First-principles data

When In2Ga2Se3Te [P3m1] (+2.25% shear strain between [11-20] and [1-100]) is calculated with PBE+D3(BJ), the average nearest-neighbor distance ⟨d_NN⟩ is 2.599 Å, the minimum distance from Se to its nearest neighbors is 2.528 Å and the longest Se bond length in the first coordination shell is 2.652 Å.
We ran rev-vdW-DF2 on Ge2S5Sc2 [P-3m1] (on the lattice of Ge2Ga2S5) and found that its average nearest-neighbor distance ⟨d_NN⟩ is 2.560 Å and its mean Sc-site bond distance (CN = 3) is 2.452 Å.
When Ag2Au3Sn [C2/m] (on the lattice of Au3In2Sn) is calculated with GGA-PBEsol, the average nearest-neighbor distance ⟨d_NN⟩ is 2.746 Å and the mean Ag-site bond distance (CN = 9) is 2.974 Å.
When InN3Sc2 [C2/m] (+1.6% biaxial strain in the (001) plane, other dimensions held) is calculated with LDA, the average nearest-neighbor distance ⟨d_NN⟩ is 2.216 Å, the minimum distance from Sc to its nearest neighbors is 2.161 Å and the longest Sc bond length in the first coordination shell is 2.278 Å.
When CdMg3O4 [P3m1] (+5.4% shear strain between [0001] and [11-20]) is calculated with GGA-PBE, the average nearest-neighbor distance ⟨d_NN⟩ is 2.011 Å, the minimum distance from Mg to its nearest neighbors is 1.983 Å and the longest Mg bond length in the first coordination shell is 2.033 Å.
When Hg3SeTe2 [P-3m1] (on the lattice of Cd3SeTe2) is calculated with GGA-PBEsol, the average nearest-neighbor distance ⟨d_NN⟩ is 2.919 Å and the mean Hg-site bond distance (CN = 6) is 2.945 Å.
We ran GGA-PBE on AlBiO3 [R32] (on the lattice of InAlO3) and found that its average nearest-neighbor distance ⟨d_NN⟩ is 1.937 Å and its mean Bi-site bond distance (CN = 6) is 2.319 Å.
When CHfNTi [R3m] (on the lattice of HfZrCN) is calculated with GGA-PBEsol, the average nearest-neighbor distance ⟨d_NN⟩ is 2.274 Å and the mean Ti-site bond distance (CN = 6) is 2.272 Å.
When CdPt3 [Pm-3m] (on the lattice of MnPt3) is calculated with GGA-PBE, the average nearest-neighbor distance ⟨d_NN⟩ is 2.776 Å and the mean Cd-site bond distance (CN = 12) is 2.776 Å.
We ran GGA-PBE on Co2CuI2P2 [F-43m] (on the lattice of CuRh2P2I2) and found that its average nearest-neighbor distance ⟨d_NN⟩ is 2.374 Å and its mean Co-site bond distance (CN = 3) is 2.213 Å.
When HfN2Ti [P4/mmm] (+3.6% shear strain between [100] and [001]) is calculated with r²SCAN, the average nearest-neighbor distance ⟨d_NN⟩ is 2.198 Å, the minimum distance from Hf to its nearest neighbors is 2.198 Å and the longest Hf bond length in the first coordination shell is 2.200 Å.
We ran GGA-PBEsol on HfPtSi4 [Amm2] (on the lattice of TiPtSi4) and found that its average nearest-neighbor distance ⟨d_NN⟩ is 2.540 Å and its mean Hf-site bond distance (CN = 10) is 2.708 Å.
When GdGe2Ru2 [I4/mmm] (+1% biaxial strain in the (001) plane, other dimensions held) is calculated with GGA-PBEsol, the average nearest-neighbor distance ⟨d_NN⟩ is 2.592 Å, the minimum distance from Gd to its nearest neighbors is 3.254 Å and the longest Gd bond length in the first coordination shell is 3.630 Å.
We ran PBE+D3(BJ) on VSeTe [P3m1] (on the lattice of NbSeTe) and found that its average nearest-neighbor distance ⟨d_NN⟩ is 2.596 Å and its mean V-site bond distance (CN = 6) is 2.614 Å.
We ran GGA-PBEsol on a two-dimensional (2D) nanosheet of CCl4OSc4 (+1.5% biaxial strain in its plane) and found that its average nearest-neighbor distance ⟨d_NN⟩ is 2.384 Å, its distance between the outermost atomic planes is 5.675 Å, its minimum distance from Sc to its nearest neighbors is 2.250 Å and its longest Sc bond length in the first coordination shell is 2.578 Å.
We ran GGA-PBE on GeNi2Si3Ti2 [Pm] (+2% uniaxial strain along [100], other dimensions held) and found that its average nearest-neighbor distance ⟨d_NN⟩ is 2.437 Å, its minimum distance from Ni to its nearest neighbors is 2.318 Å and its longest Ni bond length in the first coordination shell is 2.522 Å.
When fluorite-type CoSi2 [Fm-3m] (+2% biaxial strain in the (001) plane, other dimensions held) is calculated with LDA, the average nearest-neighbor distance ⟨d_NN⟩ is 2.319 Å, the minimum distance from Co to its nearest neighbors is 2.319 Å and the longest Co bond length in the first coordination shell is 2.319 Å.
When AlAu2Cu2In [P-6m2] (on the lattice of Co2Cu2InAl) is calculated with GGA-PBE, the average nearest-neighbor distance ⟨d_NN⟩ is 2.483 Å and the average distance from the Au site to its first coordination shell is 2.546 Å.
We ran r²SCAN on HgMgSeTe [Pmm2] (on the lattice of MgMnSeTe) and found that its average nearest-neighbor distance ⟨d_NN⟩ is 2.603 Å and its mean Hg-site bond distance (CN = 4) is 2.705 Å.
We ran GGA-PBEsol on CeC [Fm-3m] (on the lattice of CeN) and found that its average nearest-neighbor distance ⟨d_NN⟩ is 2.494 Å and its mean C-site bond distance (CN = 6) is 2.494 Å.
When ReSe4Sn [P-6m2] (+3.6% shear strain between [11-20] and [1-100]) is calculated with rev-vdW-DF2, the average nearest-neighbor distance ⟨d_NN⟩ is 2.641 Å, the minimum distance from Re to its nearest neighbors is 2.555 Å and the longest Re bond length in the first coordination shell is 2.577 Å.
We ran r²SCAN on CrVO4-type PVO4 [Cmcm] (-2.25% biaxial strain in the (001) plane, other dimensions held) and found that its average nearest-neighbor distance ⟨d_NN⟩ is 1.592 Å, its minimum distance from O to its nearest neighbors is 1.511 Å and its longest O bond length in the first coordination shell is 1.549 Å.
When Hf3Se4Te2 [P-3m1] (on the lattice of Pt3Se4Te2) is calculated with rev-vdW-DF2, the average nearest-neighbor distance ⟨d_NN⟩ is 2.649 Å and the mean Hf-site bond distance (CN = 6) is 2.674 Å.
When Mn2AlSb [P21] (+1.6% biaxial strain in the (100) plane, other dimensions held) is calculated with GGA-PBE, the average nearest-neighbor distance ⟨d_NN⟩ is 2.558 Å, the minimum distance from Mn to its nearest neighbors is 2.530 Å and the longest Mn bond length in the first coordination shell is 3.191 Å.